Q: What does DFT-LDA give for perovskite SrTiO3 with 1 Ti replaced by Zr in a supercell of 4 formula units ((001) film clamped to the lattice of SrMoO3, space group P1) (remark: not checked against measurements; for one orientation of the dopants)?
A: The calculated VBM–CBM gap is 2.31 eV.

Q: What does HSE06 on r2SCAN+rVV10 geometries give for polar orthorhombic (Pca21) Hf0.5Zr0.5O2 with Al on 12.5% of the cation sites and F on 6.25% of the anion sites (stress-free, one quasi-random Hf14Zr14Al4O60F4 cell) (remark: not checked against measurements; a more distorted form of the stress-free polar phase is lower)?
A: The calculated VBM–CBM gap (counting any defect levels) is 5.66 eV.

Task: estimate the hybrid DFT (HSE06) result for wurtzite Al0.67Sc0.33N with Gd on 12.5% of the cation sites (stress-free, one quasi-random Al26Sc16Gd6N48 cell) (remark: this method missed its lab check; 4f levels left out).
Answer: calculated VBM–CBM gap (counting any defect levels) 4.16 eV

Task: estimate the HSE06 on r2SCAN+rVV10 geometries result for antipolar orthorhombic Hf0.5Zr0.5O2 (Pbca) with 6.25 cat.% Gd, 6.25 cat.% Ga and charge-compensating oxygen vacancies (3.12% of O sites) (stress-free, one quasi-random Hf14Zr14Gd2Ga2O62 cell) (remark: not checked against measurements; 4f levels left out).
Answer: calculated VBM–CBM gap (counting any defect levels) 5.29 eV

Task: estimate the DFT (r2SCAN) result for ZrO2 with the monoclinic P21/c crystal structure (clamped to the polar phase's (001) plane at -3% biaxial strain, in its own lowest orientation) (remark: not checked against measurements).
Answer: calculated VBM–CBM gap 4.18 eV

Q: What does HSE06 on r2SCAN+rVV10 geometries give for tetragonal (P42/nmc) Hf0.75Zr0.25O2 with uncompensated vacancies on 1.56% of the O sites (stress-free, one quasi-random Hf24Zr8O63 cell) (remark: not checked against measurements)?
A: The calculated VBM–CBM gap (counting any defect levels) is 2.31 eV.

Task: estimate the DFT (r2SCAN) result for antipolar orthorhombic (Pbca) HfO2 with Be on 3.12% of the cation sites and compensating vacancies on 1.56% of the O sites (stress-free, one quasi-random Hf31BeO63 cell) (remark: not checked against measurements).
Answer: calculated VBM–CBM gap (counting any defect levels) 4.24 eV

Q: What does HSE06 on r2SCAN+rVV10 geometries give for zinc blende AlN with Be on 16.7% of the cation sites and Hf on 16.7% of the cation sites (stress-free, one quasi-random Al32Be8Hf8N48 cell) (remark: this method missed its lab check)?
A: The calculated VBM–CBM gap (counting any defect levels) is 3.52 eV.